First-principles data

At the HSE06 level, interstitial Mn in ordered In0.125Al0.875N (Cm) (an ordered alloy) (remark: a lower state may be missing; this method missed its lab check) shows a highest stable charge of 3 e and a lowest stable charge of 0.00 e.
According to r2SCAN, Cu substituting for In in zinc-blende indium phosphide (net spin 1 μB at charge -1 and 0 μB at charge -2) (remark: such values missed their lab check) has an emission width at 0 K (electron capture at charge -1) of 0.11 eV and an emission width at 0 K (hole capture at charge -2) of 0.10 eV.